Computed values

Formula  System  Method  Remark  Result
otherwise H-passivated Si(001)-2×1 surface with non-rebonded SB steps  reaction Ge2H6(g) → Ge2H5* + H* (dissociative adsorption) at two neighbouring atoms of a step's edge (bare Si and bare Si), cell cross-section 4.73 nm² parallel to the surface  r²SCAN+rVV10  this method missed its lab check on barriers; a barrierless path may exist; a spin crossing wasn't calculated  barrier height referenced to the adsorbed state 0.08 eV; transition-state energy relative to the separated reactants -0.25 eV; Ea,rev 2.36 eV; effective energy barrier (largest climb from any state to any later state on the path) 0.08 eV
Si3N4 (amorphous)  reaction Si-N + NH3 → Si-NH2 + H-N of one molecule with one Si-N bond, via the lowest-energy TS located among the bonds studied  PBE0-D3(BJ) on r²SCAN+rVV10 geometries  barely checked against measurements; a learned potential made the glass; probably about 0.2 eV too low, to judge by coupled cluster on molecules; the attacked bond doesn't fully break  activation barrier ΔE‡ referenced to the molecule's most stable precursor state at the bond 1.32 eV
amorphous Ta2O5 with 4.7 OH per nm²  reaction Ru(acac)2(CO)2 → Ru(acac)(CO)2* + acac* (Ru(acac)2(CO)2 = bis(acetylacetonato)dicarbonylruthenium), 1.27 nm² cell  ωB97M-V//r²SCAN+rVV10  r2SCAN+rVV10 missed its lab check on barriers; crowded by its periodic images; from a constrained structure, not a true saddle; one patch of a glass that a learned potential made; the slab has a lower form  surface reaction barrier starting from the adsorbed state 2.22 eV
bare Cu(111)  reaction SiMe3(NMe2) → SiMe3* + NMe2* (SiMe3(NMe2) = (dimethylamino)trimethylsilane), 0.88 nm² cell  RPBE//r²SCAN+rVV10  r2SCAN+rVV10 missed its lab check on barriers  surface reaction barrier starting from the adsorbed state 2.20 eV; transition-state energy relative to the separated reactants 2.96 eV
clean tetragonal SrTiO3(001) with SrO as the outermost layer  etch step Cl2(g) → Cl (on 1 O and 2 Sr) + Cl (on 2 Sr) (Cl2 breaking its Cl-Cl bond), simulation cell with a 1.21 nm² cross-section parallel to the surface  r²SCAN+rVV10  not checked against measurements; no saddle was found  activation energy from the initial state 0.00 eV
Hf2Si2O5N2 (amorphous)  reaction Si-O + H2O → Si-OH + H-O of one molecule with one Si-O bond, avg. over 3 typical bond sites  r²SCAN+rVV10  barely checked against measurements; a learned potential made the glass; probably about 0.2 eV too low, to judge by coupled cluster on molecules; the search is unsure in glasses with a metal; at some sites the attacked bond doesn't fully break; a higher saddle may lie on the way; includes the molecule's move from another atom, where it may react more easily; at some sites a higher saddle may lie on the way  activation barrier ΔE‡ referenced to the molecule's most stable precursor state at the bond 2.09 eV
Cl/Si(001)-(2×1)  reaction P(SiH3)3(g) + Cl* → P(SiH3)2* + SiH3Cl(g) (exchange with a surface group; the two bonds swap partners) at a surface Ge atom next to Si, cell cross-section 2.36 nm² parallel to the surface  RPBE//r²SCAN+rVV10  not checked against measurements  barrier height referenced to the adsorbed state 2.34 eV; transition-state energy relative to the separated reactants 2.56 eV; backward barrier from the adsorbed products 0.59 eV
dried a-SiO2 with strained, exposed Si sites and 1.4 free OH/nm²  reaction SiH3Cl → SiH3* + Cl* (opening one of the surface's Si-O bonds), cell footprint 1.45 nm²  r²SCAN+rVV10  this method missed its lab check on barriers; an unconfirmed saddle; one patch of a glass that a learned potential made; the slab has a lower form  surface reaction barrier starting from the adsorbed state 0.32 eV; transition-state energy relative to the separated reactants -0.17 eV
otherwise H-covered 4H-SiC(000-1) with bilayer steps  reaction B(CH3)3(g) → B(CH3)2* + CH3* (dissociative adsorption) at two neighbouring atoms of a step's edge (bare Si and bare Si), 2.62 nm² cell  r²SCAN+rVV10  this method missed its lab check on barriers; a spin crossing wasn't calculated  barrier height referenced to the adsorbed state 0.26 eV; Ea,rev 1.64 eV
bare monoclinic HfO2(-111)  reaction SiMe2(NMe2)2 → SiMe2(NMe2)* + NMe2* (dissociative adsorption), cell cross-section 1.31 nm² parallel to the surface  RPBE//r²SCAN+rVV10  r2SCAN+rVV10 missed its lab check on barriers; the saddle may be that of another motion  barrier height referenced to the adsorbed state 0.59 eV; transition-state energy relative to the separated reactants 1.12 eV; Ea,rev 0.26 eV; effective energy barrier (largest climb from any state to any later state on the path) 1.12 eV
bare TiN(100)  reaction BH3 → BH2* + H* (dissociative adsorption), 1.16 nm² cell  RPBE//r²SCAN+rVV10  r2SCAN+rVV10 missed its lab check on barriers; its electronic state is in doubt  barrier height referenced to the adsorbed state 1.61 eV
H/Ge(110) surface, H-covered everywhere but the reaction site  reaction Br* + H* → HBr(g) (recombinative desorption) at two bonded surface atoms (Ge-Br and Sn-H), cell cross-section 1.36 nm² parallel to the surface  rev-vdW-DF2//r²SCAN+rVV10  r2SCAN+rVV10 missed its lab check on barriers  forward reaction barrier, Ea,fwd 1.40 eV; backward barrier from the adsorbed products 0.23 eV; overall reaction barrier, maximum energy rise from any state to a subsequent state, including product desorption 1.41 eV
clean Ru(0001) surface  reaction Si(nBu)(OH)3 → C4H11O3Si* + H* (by O-H scission; Si(nBu)(OH)3 = butyltrihydroxysilane), cell footprint 1.01 nm²  optB88-vdW//r²SCAN+rVV10  r2SCAN+rVV10 missed its lab check on barriers  surface reaction barrier starting from the adsorbed state 0.53 eV; transition-state energy relative to the separated reactants -0.90 eV
Cu2O(100) with 5.6 bridging OH/nm² (model of native copper oxide)  reaction Ru(EtCp)2 → Ru(EtCp)* + EtCp* (Ru(EtCp)2 = bis(ethylcyclopentadienyl)ruthenium), cell footprint 1.43 nm²  HSE06-D3(BJ)//r²SCAN+rVV10  r2SCAN+rVV10 missed its lab check on barriers; the saddle may be that of another motion  surface reaction barrier starting from the adsorbed state 3.64 eV; transition-state energy relative to the separated reactants 2.39 eV
a-Al2O3 (7.2 OH/nm²)  reaction OH* + AcOH → OAc* + H2O (AcOH = acetic acid), cell footprint 1.11 nm²  r²SCAN+rVV10  this method missed its lab check on barriers; includes a surface proton's move; one patch of a glass that a learned potential made; the slab has a lower form  surface reaction barrier starting from the adsorbed state 0.60 eV
hydroxylated m-ZrO2(-111) with 4.5 bridging OH/nm²  reaction O-H* + Mo(MeCp)(CO)2(NO) → O-Mo(CO)2(NO)* + MeCpH (Mo(MeCp)(CO)2(NO) = dicarbonyl(methylcyclopentadienyl)(nitrosyl)molybdenum), cell footprint 1.33 nm²  ωB97M-V//r²SCAN+rVV10  r2SCAN+rVV10 missed its lab check on barriers  surface reaction barrier starting from the adsorbed state 1.60 eV; transition-state energy relative to the separated reactants 0.42 eV
hydroxylated hexagonal La2O3(0001), with 10.0 OH per nm²  reaction SiMe3(NMe2) → SiMe3* + NMe2* (with further changes of bonds; SiMe3(NMe2) = (dimethylamino)trimethylsilane), 1.20 nm² cell  ωB97M-V//r²SCAN+rVV10  r2SCAN+rVV10 missed its lab check on barriers; the slab has a lower form; the surface has many forms, and lower ones may exist  surface reaction barrier starting from the adsorbed state 1.09 eV; transition-state energy relative to the separated reactants 0.30 eV
a-InGaZnO4 with 6.9 OH/nm²  reaction O-H* + O-Si(SiCl3)Cl2* → (O)2Si(SiCl3)Cl* + HCl (later ligand exchange; following O-H* + Si2Cl6 → O-Si(SiCl3)Cl2* + HCl; the grafted Si is bonded to one O of the surface; SiCl3 = trichlorosilyl), cell cross-section 1.16 nm² parallel to the surface  HSE06-D3(BJ)//r²SCAN+rVV10  r2SCAN+rVV10 missed its lab check on barriers; may be largely strain; one patch of a glass that a learned potential made  forward reaction barrier, Ea,fwd 0.36 eV; backward barrier from the adsorbed products 0.58 eV; overall reaction barrier, maximum energy rise from any state to a subsequent state, including product desorption 0.50 eV
pristine (101) facet of anatase TiO2  etch step *OH + *OH → *O + H2O(g) (H2O forming from OH and a neighbouring OH; once the site has reacted with 2 HF), simulation cell with a 1.16 nm² cross-section parallel to the surface  ωB97M-V//r²SCAN+rVV10  not checked against measurements; the initial surface may have a lower form  ΔE‡ 0.82 eV; backward barrier from the adsorbed product state 0.42 eV
clean Ir(111) surface  reaction MoOCl4 → MoOCl3* + Cl*, cell footprint 1.02 nm²  r²SCAN+rVV10  this method missed its lab check on barriers; a lower, reacted state exists; other bonds change too; the adsorbed molecule has a nearly broken bond  surface reaction barrier starting from the adsorbed state 0.17 eV
Ag(111) with 3.5×10¹⁴ Br/cm² on its terrace  etch step *AgBr + *Br → AgBr2(g) (the Ag is an adatom, and takes Br from the terrace), simulation cell with a 1.15 nm² cross-section parallel to the surface  RPBE//r²SCAN+rVV10  not checked against measurements; another form of the site takes a further ligand with no barrier  ΔE‡ 0.03 eV; backward barrier from the adsorbed product state 0.06 eV
Ge(100)-(2×1) with H-Ge-Ge-H surface dimers  reaction Ge-H* + MoO2Cl2 → Ge-Cl* + MoHO2Cl (ligand's swap with surface hydrogen), cell cross-section 1.28 nm² parallel to the surface  HSE06-D3(BJ)//r²SCAN+rVV10  not checked against measurements  barrier height referenced to the adsorbed state 0.83 eV; transition-state energy relative to the separated reactants 0.16 eV; backward barrier from the adsorbed products 0.29 eV; overall reaction barrier, maximum energy rise from any state to a subsequent state, including product desorption 1.22 eV
Co(0001) with 4.8×10¹⁴ I/cm² on its terrace  etch step *CoI + *I → CoI2(g) (the Co is an adatom, and takes I from the terrace), simulation cell with a 0.84 nm² cross-section parallel to the surface  r²SCAN+rVV10  not checked against measurements; another form of the site takes a further ligand with no barrier; other bonds change too  activation energy from the initial state 0.16 eV; backward barrier from the adsorbed product state 0.04 eV